Task: estimate the HSE06 hybrid DFT result for Se2Sn3Te4 (P-6m2).
Answer: electronic density of states near the Fermi level (within about 0.2 eV) 0.411 states/eV per atom

Q: What does AM05 give for Ag3Al5 (Pmmm) (on the lattice of Ag3Sn5)?
A: The electronic density of states near the Fermi level (within about 0.2 eV) is 0.449 states/eV per atom.

Task: estimate the PBEsol+SOC result for MnCo2 (Fd-3m).
Answer: electronic density of states near the Fermi level (within about 0.2 eV) 1.103 states/eV per atom, highest spin magnetic moment among all atomic sites 3.458 μB and largest orbital moment magnitude on any atom 0.085 μB

Q: What does LDA (VWN) give for InSn2 (I4/mmm)?
A: The electronic density of states near the Fermi level (within about 0.2 eV) is 0.514 states/eV per atom and the average Fermi velocity is 11.48 10⁵ m/s.

Q: What does HSE06 hybrid DFT give for CuSb2Sn (I-42d) (-0.75% biaxial strain in the (001) plane)?
A: The electronic density of states near the Fermi level (within about 0.2 eV) is 0.457 states/eV per atom.

Q: What does vdW-DF3-opt1 give for ZrTiSe2Te2 (P-3m1)?
A: The electronic density of states near the Fermi level (within about 0.2 eV) is 0.324 states/eV per atom.

Q: What does r2SCAN meta-GGA give for Y6PdIn2 (P-62m) (+1.2% shear strain between [1-100] and [11-20])?
A: The electronic density of states near the Fermi level (within about 0.2 eV) is 1.374 states/eV per atom, the strain energy is 0.295 meV per atom and the τ_shear is 0.287 GPa.

Q: What does DFT (PBEsol) give for UAu4Al (F-43m)?
A: The electronic density of states near the Fermi level (within about 0.2 eV) is 1.645 states/eV per atom, the spin polarisation of the electronic states near the Fermi level is 88.42 % and the highest spin magnetic moment among all atomic sites is 2.493 μB.